Calculated properties

DFT-r2SCAN gives Ca3AuIn3Si2 (No. 189) a shear modulus of 43.9 GPa, a Young's modulus of 106 GPa, a Poisson ratio of 0.21, a density of 5.75 g/cm³, a hydrostatic bulk modulus of 61.4 GPa and a universal anisotropy index of 0.06.

DFT-r2SCAN predicts that Sc2V2Ge2N (No. 139) has a formation energy of -1.03 eV/atom.

DFT-r2SCAN gives TaV4Ru5 (No. 123) a field gradient Vzz (Ta) of -6.11 ×10²¹ V/m², a field gradient's asymmetry (Ta) of 0.00, a quadrupole coupling size (Ta) of 468 MHz and a highest NQR line (Ta) of 100 MHz.

r²SCAN+rVV10 predicts that Sc2Se3 (P21/m) has an elastic constant (C46) of 7.4 GPa.

DFT-r2SCAN gives CaTaN2 (No. 166) (remark: metallic, and in good metals electrons carry most of the heat) an electronic thermal conductivity by Wiedemann Franz at 300 K of 12 W/(m K), a bulk over shear modulus of 1.36, a longitudinal sound speed of 7.03 km/s, a transverse sound speed of 4.29 km/s, a mean sound speed of 4.74 km/s, a Debye temperature of 616 K and a minimum lattice thermal conductivity of 1.7 W/(m K).

r²SCAN+rVV10 gives PaCl5 (No. 15) a hole mass (at 4° from c) of 2.7 m_e, a hole mass (along b) of 4.5 m_e and a hole mass (at 4° from the normal to the bc plane) of 17 m_e.

r²SCAN+rVV10 predicts that GeMoTe6 (No. 12) has a resistivity times mean free path along worst axis of 110 ×10⁻¹⁶ Ω m² and a spin polarisation of current of -8 %.

DFT-r2SCAN predicts that the 193Ir Mössbauer effect in IrAuIn4 (No. 123) has an isomer shift against Ir metal (Ir) of -0.05 mm/s.